Simulation summary

compound & functional & distance to the nearest Au atom (at the step's foot) [Å] & Bader charge (at the step's foot) [e] & magnitude of its Hirshfeld spin moment (at the step's foot) [μB] \\
\hline
a single Pd adatom at a close-packed step of Au(100) & r2SCAN+rVV10 & 2.65 & 0.06 & 0.00 \\